DFT results

r²SCAN run on Nb2PtAl3 (space group P6_3/mmc) finished: 4d-projected local density of states at the Fermi level per eV per niobium atom = 0.41, 5d-projected local density of states at the Fermi level per eV per platinum atom = 0.14, 3p-projected local density of states at the Fermi level per eV per aluminum atom = 0.095
r²SCAN run on Ta2V3Mn (space group P63/mmc) finished: interband part of Im ε(ω) at a photon energy of 3 eV = 21, interband part of Im ε(ω) at a photon energy of 5 eV = 15
r²SCAN run on Ba2Pd6SnGe (space group C2/m) finished: bare Drude plasma energy = 3.39 eV, minimum Drude plasma frequency over polarization directions = 3.32 eV, lowest plasmon frequency = 10.21 eV, absorptance averaged over the solar spectrum in the opaque limit = 47 %, daylight transmission at 10 nm thickness = 27 %, width of the hyperbolic region = 0.00 eV
r²SCAN run on AgZnCr4S8 (space group F-43m) (remark: metallic, and in good metals electrons carry most of the heat) finished: bulk modulus divided by modulus of rigidity = 3.65, speed of longitudinal sound waves = 5.46 km s⁻¹, shear sound velocity = 2.45 km s⁻¹, mean sound speed = 2.76 km s⁻¹, θ_Debye = 312 K, lower limit of lattice thermal conductivity = 0.83 W/(m·K)
r²SCAN run on Pd2Pt3Sn2 (space group C2/m) finished: electronic density of states N(E_F) with SO coupling = 0.43 per eV per atom
r2SCAN+rVV10 run on FrCuUSe3 (space group Cmcm) finished: average atomic basin volume of francium from Bader analysis = 41.0 Å³, average atomic basin volume of copper from Bader analysis = 14.7 Å³, average atomic basin volume of uranium from Bader analysis = 20.4 Å³, average atomic basin volume of selenium from Bader analysis = 34.0 Å³
HSE run on Sr17Ge6N14 (space group P-1) finished: calculated minimum vertical gap between the valence and conduction bands = 0.57 eV, calculated SOC-corrected band gap = 0.56 eV
r²SCAN run on Hf2NiSi (space group P21/m) finished: electron occupation of the 5d subshell per hafnium atom = 3.1, band center ε_5d − E_F of occupied Hf states = -2.10 eV, electron occupation of the 3d subshell per nickel atom = 8.7, band center ε_3d − E_F of occupied Ni states = -2.45 eV, electron occupation of the 3p subshell per silicon atom = 3.2, band center ε_3p − E_F of occupied Si states = -3.14 eV
r²SCAN run on Sr4Sn2N (space group I4_1/amd) finished: density of states at the Fermi energy = 0.36 per eV per atom
r²SCAN run on TiIrCuGa (space group F-43m) (remark: metallic, and in good metals electrons carry most of the heat) finished: bulk modulus divided by modulus of rigidity = 4.63, speed of longitudinal sound waves = 4.77 km s⁻¹, shear sound velocity = 1.95 km s⁻¹, mean sound speed = 2.21 km s⁻¹, θ_Debye = 273 K, lower limit of lattice thermal conductivity = 0.83 W/(m·K)
r2SCAN+rVV10 run on Ba3NCl3 (space group C2/m) finished: average volume per atom = 31.9 Å³/atom
r²SCAN run on PtAu2Zn (space group P4/mmm) finished: bulk modulus = 177 GPa